Simulation summary

PET-OMAD-S (machine-learned potential) gives the Ta6Mo (001) surface in C2/m (7.2 Å slab) a surface energy of 2.95 J/m^2. DFT (PBEsol) gives the CrFeTe2 (10-10) surface in P-3m1 (10.4 Å slab) an electron work function of 4.61 eV. DFT (PBEsol) predicts that an Au-on-Cu substitution (Au_Cu) (next to 8 Al and 3 Co) in CoNiCu2Al6 in P3m1 (substitution level 1/6) has a DOS near EF (about ±0.4 eV) of 0.237 states/eV per atom. MACE-MPA-0+D3(BJ) (machine-learned potential) gives Hg7S2Te5 in Cm a bulk modulus K of 39 GPa. r2SCAN+rVV10 gives a two-dimensional crystal of SnPtS2Se2 in Pm (1L nanosheet) (remark: doubtful) a VBM depth below vacuum of 5.71 eV. DFT (PBEsol) gives a neutral vacancy on the Si sublattice (V_Si) (site 5 of 8) in SnGe3Si8 in P3m1 (vs. pure elements, 36 atoms/cell) a defect formation enthalpy ΔHf of 2.51 eV. PET-MAD-S 1.6 (machine-learned potential) gives TiW2SnS8 in C2/m an E_form of -0.82 eV/atom. MACE-MPA-0 (machine-learned potential) gives TiNbGa2 in Pmmm an E_form of -0.39 eV/atom. PW91 predicts that Mg substituting for Au in Li2AuP in P63/mmc (25% Mg) has a DOS near EF (about ±0.4 eV) of 0.140 states/eV per atom. r2SCAN meta-GGA gives the BaSi (100) surface in Cmcm (9.9 Å slab) an average nearest-neighbor distance of 2.886 Å, a slab thickness between the outermost nuclei of 7.925 Å and a closest atom–atom distance of 2.433 Å. DFT (PBE) gives Mn2NiO3 in P-3m1 (remark: doubtful: it includes the strain energy of another functional's geometry) an E_form of -0.98 eV/atom. DFT (PBEsol) gives InGaAlP3 in P3m1 an effective mass of electrons of 0.11 mₑ.